{"compound": "AlAgTa2", "space_group": "I4/mmm", "method": "PBEsol", "theoretical electronic band gap [eV]": 0.00}
{"compound": "Ga3NAs2", "space_group": "I-4m2", "system": "+1.5% (001) biaxial strain, out-of-plane dimension fixed", "method": "MS-PBEl", "energy difference ΔE with respect to the unstrained lattice [meV atom⁻¹]": 4.925, "average in-plane stress (tensile positive) [GPa]": 2.391}
{"compound": "GaTi2N", "space_group": "R-3m", "method": "PBEsol", "heat of formation [eV atom⁻¹]": -1.30}
{"compound": "As2OSe2", "space_group": "P2_1", "method": "HSE06+D3(BJ)", "bulk elastic modulus [GPa]": 24}
{"compound": "GaRh2Ti", "space_group": "P4/mmm", "method": "PBEsol", "N(E) within ~0.2 eV of EF [states/eV per atom]": 0.704, "⟨vF⟩ [10⁵ m/s]": 3.853, "Voigt–Reuss–Hill shear modulus [GPa]": 75.71, "E_Hill [GPa]": 203.0, "C11 [GPa]": 327.1, "C12 [GPa]": 122.0}
{"compound": "BiBa4AsO8", "space_group": "Cmmm", "method": "PBEsol", "electron band mass [m_e]": 0.51}
{"compound": "ScYLa2O6", "space_group": "R3", "method": "r2SCAN+D3(BJ)", "static dielectric constant κ": 20.2}
{"compound": "InGa3Sb3As", "space_group": "Cm", "method": "PET-OMAD-S (machine-learned potential)", "heat of formation [eV atom⁻¹]": -0.12}
{"compound": "ordered In0.25Ga0.75P0.25Sb0.5As0.25", "space_group": "Pmm2", "method": "PBEsol", "longitudinal acoustic velocity (polycrystalline average) [km s⁻¹]": 4.346, "transverse wave speed cT in a polycrystalline solid [km s⁻¹]": 2.456, "Debye temperature ΘD from the average sound velocity [K]": 273.8}
{"compound": "Cu3Ru2", "space_group": "I4/mmm", "method": "PBEsol", "N(E) within ~0.2 eV of EF [states/eV per atom]": 1.083, "Voigt–Reuss–Hill shear modulus [GPa]": 65.88, "E_Hill [GPa]": 180.1, "C11 [GPa]": 295.0, "C12 [GPa]": 231.1, "C13 [GPa]": 186.4}
{"compound": "Ga7P3As3Sb", "space_group": "R3m", "method": "HSE06", "theoretical Eg^dir [eV]": 0.568}
{"compound": "Bi2Pb4O", "space_group": "I4/mmm", "system": "in the unit cell of Ca4Bi2O", "method": "MACE-MPA-0 (machine-learned potential)", "remark": "without LO-TO splitting", "highest optical phonon frequency at Γ [cm-1]": 217}